Crystal; Space group; Functional; E_form [eV/atom]; experimental value
Ca5(BO3)3F; No. 8; MS2; -3.1; -
holmium(III) nitride (HoN); No. 225; RPBE; -1.5; formation enthalpy = -356 kJ/mol (rock salt)
KCu3S2; C2/m; HSE06+D3; -0.6; -
cubic sodium monosulfide; -; PET-OMat (a learned potential that was trained on PBE), at its own relaxed structure and not DFT's; -1.1; formation enthalpy = -364.8 kJ/mol (298 K)